Within scalar-relativistic r2SCAN, an isolated Al⁰–Rb⁰ atom pair (lowest electronic state found, unrestricted calculation) is found to have a net number of unpaired spins at a separation of 1.3 Å of 2, a net number of unpaired spins at a separation of 1.4 Å of 2, a net number of unpaired spins at a separation of 1.5 Å of 2, a net number of unpaired spins at a separation of 1.6 Å of 2, a net number of unpaired spins at a separation of 1.8 Å of 2 and a net number of unpaired spins at a separation of 2 Å of 2.
Within scalar-relativistic LDA, an isolated Ag⁰–Lu⁰ atom pair (lowest electronic state found, unrestricted calculation) (remark: unlike r2SCAN's) is found to have a net number of unpaired spins at a separation of 1.6 Å of 0.00.
Within scalar-relativistic ωB97M-V, an isolated Kr⁰–Sb⁰ atom pair (lowest electronic state found, unrestricted calculation) (remark: unlike r2SCAN's) is found to have a net number of unpaired spins at a separation of 0.4 Å of 1, a net number of unpaired spins at a separation of 0.5 Å of 3, a net number of unpaired spins at a separation of 0.6 Å of 3, a net number of unpaired spins at a separation of 0.7 Å of 1 and a net number of unpaired spins at a separation of 2.6 Å of 1.
an isolated Ne⁰–Cr⁰ atom pair (lowest electronic state found, unrestricted calculation) was studied in scalar-relativistic r2SCAN, where its net number of unpaired spins at a separation of 0.125 Å equals 2, its net number of unpaired spins at a separation of 0.15 Å equals 4, its net number of unpaired spins at a separation of 0.2 Å equals 2, its net number of unpaired spins at a separation of 0.25 Å equals 2, its net number of unpaired spins at a separation of 0.3 Å equals 2 and its net number of unpaired spins at a separation of 0.35 Å equals 2.